r2SCAN predicts that a neutral W-on-Mo antisite (next to 4 Mo and 4 W) in WMo (C2/m) (24-atom cell, Mo-rich) has a formation energy of 0.00 eV.